Computed values

When triclinic V₃TeI₄Br₃ in P1, No. 1 is calculated with r²SCAN+U+rVV10, the magnitude of ms(Te) with SOC is 0.17 Bohr magnetons and the total spin magnetization with SOC is 6.04 μB per formula unit.

When monoclinic BaNpO₂(PO₄)·H₂O in P2₁/c, No. 14 is calculated with r²SCAN+U, the magnitude of ms(Np) with SOC is 1.48 Bohr magnetons and the total spin magnetization with SOC is 0.93 μB per formula unit.

When trigonal LiNiAcF₆ in P312, No. 149 is calculated with r²SCAN+U, the magnitude of ms(Ni) with SOC is 1.75 Bohr magnetons and the total spin magnetization with SOC is 2.00 μB per formula unit.

We ran r2SCAN on MnCu3Au3 in P63/m and found that its magnitude of ms(Mn) with SOC is 4.13 Bohr magnetons.

We ran r2SCAN on tetragonal CoPt₄ in I4/m, No. 87 and found that its magnitude of ms(Co) with SOC is 2.25 Bohr magnetons, its magnitude of ms(Pt) with SOC is 0.32 Bohr magnetons and its total spin magnetization with SOC is 3.36 μB per formula unit.

We ran r2SCAN on hexagonal LaNi₃Pt₂ in P6/mmm, No. 191 and found that its magnitude of ms(Ni) with SOC is 0.67 Bohr magnetons, its magnitude of ms(Pt) with SOC is 0.15 Bohr magnetons and its total spin magnetization with SOC is 1.96 μB per formula unit.

We ran r2SCAN on trigonal Cs₃CaNp₂O₉ in P-3m1, No. 164 and found that its magnitude of ms(Np) with SOC is 0.47 Bohr magnetons.

When tetragonal SrMnIrSi₂ in I-4m2, No. 119 is calculated with r2SCAN, the magnitude of ms(Mn) with SOC is 3.05 Bohr magnetons and the total spin magnetization with SOC is 2.77 μB per formula unit.

When monoclinic Ag₂CuPuO₆ in C2/m, No. 12 is calculated with r²SCAN+U, the magnitude of ms(Cu) with SOC is 0.32 Bohr magnetons, the magnitude of ms(Pu) with SOC is 1.19 Bohr magnetons and the total spin magnetization with SOC is 0.98 μB per formula unit.

When orthorhombic ZnMnSnO₄ in Imma, No. 74 is calculated with r²SCAN+U, the magnitude of ms(Mn) with SOC is 4.21 Bohr magnetons.

When monoclinic Tl₂FeP₂O₆ in C2/m, No. 12 is calculated with r²SCAN+U, the magnitude of ms(Fe) with SOC is 3.50 Bohr magnetons.

We ran r2SCAN on tetragonal Rb₂PuTa₂O₇ in I4/mmm, No. 139 and found that its magnitude of ms(Pu) with SOC is 4.80 Bohr magnetons and its total spin magnetization with SOC is 5.14 μB per formula unit.

We ran r²SCAN+U+rVV10 on monoclinic ordered NiI₁.₅Br₀.₅ in C2/m, No. 12 and found that its magnitude of ms(Ni) with SOC is 1.54 Bohr magnetons and its magnitude of ms(I) with SOC is 0.15 Bohr magnetons.

We ran r²SCAN+U on monoclinic Li₄NiOsO₆ in C2, No. 5 and found that its magnitude of ms(Ni) with SOC is 1.63 Bohr magnetons and its magnitude of ms(Os) with SOC is 0.88 Bohr magnetons.

We ran r2SCAN on cubic Fe₃Pt in Pm-3n, No. 223 and found that its magnitude of ms(Fe) with SOC is 3.06 Bohr magnetons, its magnitude of ms(Pt) with SOC is 0.51 Bohr magnetons and its total spin magnetization with SOC is 9.36 μB per formula unit.

We ran r2SCAN on monoclinic CdMnPa₂O₈ in C2, No. 5 and found that its magnitude of ms(Mn) with SOC is 2.48 Bohr magnetons.